Within r2SCAN+rVV10, B2 NdZn(111) on a rhombohedral Sr$_2$NBr(10$\bar{1}$4) substrate is found to have a d$_{min}$ (film–substrate) of 2.05 Å and a dipole potential step across the interface of 1.94 eV.

orthorhombic Cu$_2$SnTe$_3$(010) on a cubic ZnGa$_2$O$_4$(110) substrate was studied in r2SCAN+rVV10, where its d$_{min}$ (film–substrate) equals 2.00 Å and its dipole potential step across the interface equals -0.503 eV.

Within a dielectric-dependent hybrid+SOC, the β-Al$_{0.25}$In$_{0.25}$Ga$_{1.5}$O$_3$/β-Al$_{0.5}$In$_{0.25}$Ga$_{1.25}$O$_3$ heterojunction, (010) orientation, at the in-plane lattice constant of β-In$_{0.25}$Ga$_{1.75}$O$_3$ is found to have a ΔE$_c$ (β-Al$_{0.5}$In$_{0.25}$Ga$_{1.25}$O$_3$ relative to β-Al$_{0.25}$In$_{0.25}$Ga$_{1.5}$O$_3$) of 0.230 eV, a calculated bandgap of β-Al$_{0.25}$In$_{0.25}$Ga$_{1.5}$O$_3$ of 4.90 eV and a calculated bandgap of β-Al$_{0.5}$In$_{0.25}$Ga$_{1.25}$O$_3$ of 5.07 eV.

monoclinic Bi$_2$Se$_3$O$_{10}$(100)/rhombohedral Ge$_4$As$_2$Te$_7$(0001) was studied in r2SCAN+rVV10 with HSE06 band edges, where its ΔE$_v$ (Bi$_2$Se$_3$O$_{10}$ relative to Ge$_4$As$_2$Te$_7$) equals -4.45 eV.

Within r2SCAN+rVV10, AgMg(110) on ZrO$_2$(001) (baddeleyite structure) (remark: this method failed a lab check: a work of adhesion's change between two substrates) is found to have a work of separation of 1.34 J m⁻², a work of adhesion (lesser of the work of separation and twice the metal surface energy) of 1.34 J m⁻² and a wetting angle of 76.8 °.

Within r2SCAN+rVV10, body-centered cubic Na(100) on a TaN(11$\bar{2}$0) (P$\bar{6}$2m) substrate is found to have a d$_{min}$ (film–substrate) of 2.38 Å.

Within r2SCAN+rVV10, P-31m CaSb2O6(10-12) on Pmc21 InGaN2(010) [wurtzite (10-10)] is found to have a work of separation of 1.75 J m⁻², a d$_{min}$ (film–substrate) of 1.97 Å and a dipole potential step across the interface of 0.574 eV.

orthorhombic CsS(101)/cubic CdSe(110), fit 2 was studied in r2SCAN+rVV10 with HSE06 band edges, where its ΔE$_v$ (CsS relative to CdSe) equals 1.41 eV and its ΔE$_c$ (CsS relative to CdSe) equals 2.73 eV.

P-6m2 TaN(10-10) on P21/c HfO2(11-1) was studied in r2SCAN+rVV10 with HSE06 band edges (remark: this method failed a lab check: a barrier's change between two metals on one substrate), where its barrier height Φ$_{Bn}$ equals 2.99 eV and its barrier height Φ$_{Bp}$ equals 2.67 eV.

tetragonal Ba$_2$OTe(001) on a cubic InP(110) substrate was studied in r2SCAN+rVV10, where its work of separation equals 0.362 J m⁻², its d$_{min}$ (film–substrate) equals 2.98 Å and its dipole potential step across the interface equals -1.36 eV.

Within r2SCAN+rVV10, F-43m SiC(110) on Fm-3m BaS(100) is found to have a work of separation of 1.30 J m⁻², a d$_{min}$ (film–substrate) of 2.43 Å and a dipole potential step across the interface of 2.79 eV.

Within r2SCAN meta-GGA, HfZr (Pmma, No. 51) is found to have a mean atomic volume of 23 Å3/atom.

Sr3Ga2O6 (R3) was studied in r2SCAN meta-GGA, where its mass per unit volume equals 4.62 g/cc, its formation energy with respect to competing phases equals 33 meV atom⁻¹ and its atomisation energy per atom equals 5.19 eV atom⁻¹.

BaSi3 on amorphous HfO2 was studied in r2SCAN with HSE06 band edges (remark: a learned potential made the glass; doubtful), where its barrier height Φ$_{Bp}$ equals 4.59 eV.

Within r2SCAN+rVV10, cubic Li$_2$AgSb(110) on a cubic Ge(110) substrate is found to have a work of separation of 1.30 J m⁻², a d$_{min}$ (film–substrate) of 2.56 Å and a dipole potential step across the interface of -0.697 eV.

Within r2SCAN+rVV10 with HSE06 band edges, orthorhombic CaTiO$_3$(100)/half-Heusler LiAlGe(110) is found to have a ΔE$_v$ (CaTiO$_3$ relative to LiAlGe) of -3.86 eV and a ΔE$_c$ (CaTiO$_3$ relative to LiAlGe) of -0.256 eV.

Within r2SCAN+rVV10, cubic V$_3$Sb(100) on a face-centered cubic Au(110) substrate, fit 4 is found to have a work of separation of 3.16 J m⁻², a d$_{min}$ (film–substrate) of 2.57 Å and a contact potential difference Φ(V$_3$Sb) − Φ(Au) of -1.36 eV.

Within r2SCAN+rVV10, cubic Ca(110) on an orthorhombic Ca$_3$SiO(100) substrate (remark: this method failed a lab check: work of separation) is found to have a work of separation of 1.05 J m⁻².

Within r2SCAN+rVV10, CsCl-type HoMg(110) on an orthorhombic Ba$_2$ZnSb$_2$(010) substrate (remark: this method failed a lab check: work of separation) is found to have a work of separation of 0.905 J m⁻².

tetragonal Sn(100) on a rhombohedral KPrO$_2$(0001) substrate was studied in r2SCAN+rVV10, where its d$_{min}$ (film–substrate) equals 3.71 Å and its dipole potential step across the interface equals 2.29 eV.

Within r2SCAN+rVV10, rhombohedral B$_{13}$C$_2$(0001) on a hexagonal NbN(10$\bar{1}$0) substrate, fit 2 is found to have a work of separation of 3.09 J m⁻², a d$_{min}$ (film–substrate) of 1.43 Å and a contact potential difference Φ(B$_{13}$C$_2$) − Φ(NbN) of -0.319 eV.

La$_5$Si$_3$ (P6$_3$/mcm, No. 193) was studied in r2SCAN meta-GGA, where its formation energy equals -0.6 eV atom⁻¹.

Within r2SCAN+rVV10 with HSE06 band edges, orthorhombic ScAlN$_2$(010) [wurtzite (10-10)]/tetragonal Ca$_4$Sb$_2$O(001) is found to have a ΔE$_v$ (ScAlN$_2$ relative to Ca$_4$Sb$_2$O) of -2.00 eV and a ΔE$_c$ (ScAlN$_2$ relative to Ca$_4$Sb$_2$O) of 0.841 eV.

Within r2SCAN+rVV10, P42/nmc ZrO2(001) on Fm-3m GeTe(100) is found to have a work of separation of 0.518 J m⁻², a d$_{min}$ (film–substrate) of 1.91 Å and a dipole potential step across the interface of -0.398 eV.